DFT results

monoclinic hafnium oxide (#14), complex formed by lutetium incorporated on the hafnium sublattice and a lithium interstitial, charge state 0 by r2SCAN => Bader effective charge of an individual O atom at a distance of 5.6 Å from the defect center -1.35 e
the aqueous cleavage of the Si-O bond of Si(OH)F2-OSiH3 (a cluster model of SiO2) by OH⁻, 4 further explicit waters, etchant at 1 mol/L, associative path by PBE0-D3(BJ)/SMD//B3LYP-D4 (remark: this method missed its lab check; in ωB97M-V/SMD it lies below a neighboring minimum, so is no barrier from that side) => Gibbs free energy of TS2 (2 H transfers) relative to the separated reactants at 25 °C 5.8 kJ mol⁻¹
cubic diamond (carbon), complex formed by a substitutional aluminum dopant and a substitutional nitrogen dopant, charge -1, spin 1/2, about Cs symmetry, nucleus: C with 4 C at 1.53 to 1.54 Å, 3.73 Å from the atom with the most spin, mean of 2 alike by DD-PBE0 on HSE06 geometries => ¹³C Fermi contact term a 14.3 MHz, dipolar ¹³C hyperfine coupling constant T (A∥ = a<sub>iso</sub> + 2T) 1.14 MHz, site spin magnetisation (Voronoi-cell integration) 0.010 electrons
gas-phase dissociative electron attachment e⁻ + Cu(nacnac)(N2) → Cu(N2)⁻ + nacnac, nacnac: N,N'-dimethyl-2,4-pentanediiminato by ωB97M-V//ωB97X-D3(BJ) (remark: not checked against measurements) => E<sub>th</sub> (thermochemical, 0 K) 2.83 eV
AlIr (#221), vacancy-assisted manganese migration, substitutional on the Ir site, paired with V_Ir by r2SCAN (remark: not checked against measurements; the ideal crystal is unstable in this method; may not be converged with the cell's size) => E<sub>b</sub>(solute–vacancy), with E<sub>b</sub> > 0 for attraction -0.27 eV
TiN/o-Hf<sub>0.5</sub>Zr<sub>0.5</sub>O<sub>2</sub>/TiN stack in short circuit ((001)-oriented Pca2_1 film, Ti-terminated (111) electrodes), ordered-alloy film 8 cation planes thick, rock-salt TiN strained to match it, abrupt single-domain model, polarization from the cubic fluorite reference, top interface with Nb taking the metal sites of the electrode's first plane, P pointing toward the top interface by LDA on r2SCAN+rVV10 geometries (remark: not checked against measurements) => electric field across the film thickness (negative when opposing the polarisation) 4.3 MV/cm
amorphous GaZnO_x (Ga/Zn = 1/2), Zn atom (neighbours O at 1.92, 2.01 and 2.03 Å; nearest metal Zn at 2.80 Å; 1.88 Å from the defect) at an O vacancy with one H 2.9 Å away (charge 0; as H on metal; the missing O was bonded to 1 Ga and 3 Zn; the metals nearest to the vacant site are Zn at 1.7 Å, Zn at 1.9 Å, Ga at 3.4 Å, Zn at 3.4 Å and Ga at 3.6 Å) by r2SCAN (remark: not checked against measurements; a learned potential made the glass; the isotropic part lacks core polarization; this form is never the stable one in HSE06) => A<sub>iso</sub>(⁶⁷Zn) 299 MHz, ⁶⁷Zn hyperfine principal value (smallest in magnitude) 291 MHz, zinc-67 principal hyperfine parameter A of intermediate magnitude 292 MHz, ⁶⁷Zn hyperfine principal value (largest in magnitude) 316 MHz
the aqueous equilibrium [B(H3SiO4)(OH)2] + H4SiO4 ⇌ [B(H3SiO4)2(OH)] + H2O, ligand, in any protonation state: silicate by PBE0-D3(BJ)/SMD//B3LYP-D4 with 12 explicit outer waters (remark: not checked against measurements, and ωB97M-V/SMD's mean absolute error on binding constants is 2.5 log units) => decadic logarithm of K<sub>eq</sub> at 25 °C -2.2
MoF<sub>5</sub>I + HI → MoF<sub>4</sub>I<sub>2</sub> + HF (gas-phase protonolysis) by PW6B95-D3(BJ)//ωB97X-D3(BJ) (remark: the same calculation in ωB97M-V missed its lab check on activation energies) => activation enthalpy at 298 K relative to the separated reactants on the singlet surface 76.1 kJ mol⁻¹
splitting of surface-bound CH<sub>3</sub>CH<sub>2</sub>I into surface-bound C<sub>2</sub>H<sub>5</sub> and one iodine adatom on rhodium (111) precovered with methylcyclopentadienyl at an areal density of 1.9 nm⁻², cell cross-section 1.57 nm^2 by RPBE//rev-vdW-DF2 (remark: any barrier to entering the layer is left out) => E<sub>TS</sub> relative to the gas-phase reactant 0.65 eV
Cl diffusion along the coincidence interface of Mo(110) with Ru(0001), matched at 15:16 surface cells, rotated by 24.7°, Ru strained by 3% and 0.9% by RPBE (remark: the same calculation in r2SCAN missed its lab check; an idealized interface) => activation energy for diffusion along [-111] (including any defect formation energy) 2.93 eV, activation energy for diffusion along [1-12] (including any defect formation energy) 2.93 eV, activation energy in the easiest direction minus the bulk value -0.06 eV, activation energy in the easiest direction minus the bulk value, plus the segregation energy -1.25 eV
interstitial O near the interface of SiO2 on Si(001), 2.8 Å into the Si from interface 1, bonded to 2 Si at charge 0, Fermi level at the VBM of Si, against O2 molecules by HISS (remark: one site in one model; not checked against measurements) => formation energy (q = 0) -3.23 eV
transition state for the insertion reaction CuI + SiF<sub>2</sub> → Cu(SiF<sub>2</sub>I) in the gas phase, singlet pathway by ωB97X-D3(BJ) => imaginary frequency magnitude 78 cm⁻¹, Hirshfeld charge of the first reactant fragment 0.18 e
amorphous 1:4:1 indium-gallium-zinc oxide, O atom (bonded to 2 Ga and 1 Zn at 1.83 to 2.07 Å), pristine structure from quench run 3 by HSE06 on r2SCAN geometries (remark: such values missed their lab check; a learned potential made the glass) => electric quadrupole coupling constant C_Q of the O-17 nucleus 6.10 MHz
c-boron nitride, complex formed by carbon incorporated on the boron sublattice and carbon incorporated on the boron sublattice, charge -1, spin 1/2, about C1 symmetry, nucleus: B with 4 N at 1.53 to 1.56 Å, 2.5 Å from the atom with the most spin by HSE06 (remark: this charge is never the stable one; the sign means little, as η is near 1) => ¹¹B quadrupolar coupling constant C<sub>Q</sub> 0.36 MHz, asymmetry parameter η 0.95
the gas-phase protolysis W(CH3)6 + N2H4 → W(NH2NH)(CH3)5 + CH4 by ωB97X-D3(BJ) => length of the newly formed W–N bond in the first product 1.95 Å, Mayer's bond order for the new tungsten-nitrogen bond in the first-listed product 1.49, partial atomic charge (Hirshfeld) on W in product 1 0.60 e, r(H–C) for the bond formed in the second product 1.10 Å, Mayer bond order of the new H-C bond in the second product 1.00